tetragonal LiSc2GaO (P4/mmm), neutral V_O
functional: r2SCAN meta-GGA
M_tot(with vacancy) − M_tot(pristine): 0.00 Bohr magnetons

antiperovskite Ni3InN, neutral V_N
functional: r2SCAN meta-GGA
M_tot(with vacancy) − M_tot(pristine): 0.00 Bohr magnetons

monoclinic BaGaN (C2/m), neutral V_N
functional: r2SCAN meta-GGA
M_tot(with vacancy) − M_tot(pristine): 1.48 Bohr magnetons

triclinic Ba4Ge2Te5Se3 (P1), neutral V_Te
functional: r²SCAN+rVV10
M_tot(with vacancy) − M_tot(pristine): 0.00 Bohr magnetons

rhombohedral In3CrO6 (R-3), neutral V_O
functional: r2SCAN meta-GGA
M_tot(with vacancy) − M_tot(pristine): 0.00 Bohr magnetons

monoclinic Cu2ZnIn2S5 (Cm), neutral V_Cu
functional: r2SCAN meta-GGA
M_tot(with vacancy) − M_tot(pristine): 0.11 Bohr magnetons

orthorhombic Y3GaTe2 (Immm), neutral V_Te
functional: r²SCAN+rVV10
M_tot(with vacancy) − M_tot(pristine): 0.00 Bohr magnetons

orthorhombic Al5As3Se3 (Pmm2), neutral V_Al
functional: r2SCAN meta-GGA
remark: unsure
M_tot(with vacancy) − M_tot(pristine): 0.00 Bohr magnetons